compound	symmetry	theory	result
C15H9NO4S	P-1, no. 2	r2SCAN+rVV10	average volume per atom 10.2 A^3/atom
Bi11O16(PO4)	P1, no. 1	r2SCAN with spin–orbit coupling	band gap Eg including spin-orbit coupling (r2SCAN) 1.48 eV
MgIrZnSi	P-6m2, no. 187	DFT-r2SCAN	perceptual lightness L* 74; CIE a* -2; CIE 1976 b* coordinate 3; chroma in the CIE L*a*b* colour space 4
Sc4Pt5Cu	P4/mmm, no. 123	DFT-r2SCAN	orbital-resolved DOS at EF for Sc 3d (eV⁻¹ per Sc atom) 0.37; orbital-resolved DOS at EF for Pt 5d (eV⁻¹ per Pt atom) 0.15; orbital-resolved DOS at EF for Cu 3d (eV⁻¹ per Cu atom) 0.037